DFT results

[r2SCAN on HSE06 geometries] baddeleyite-type hafnia, Os substituting for Hf, charge +2, spin 1, about C1 symmetry, nucleus: Os with 7 O at 1.88 to 2.09 Å, part of the defect and with the most spin (remark: transition-metal guests' couplings missed their lab check; the orbital term is left out, and may be large; the isotropic part lacks core polarization; in a test radical the isotropic part was over 25% off the all-electron value): axial part b of the ¹⁸⁹Os hyperfine interaction (A∥ = a_iso + 2b) = 20.8 MHz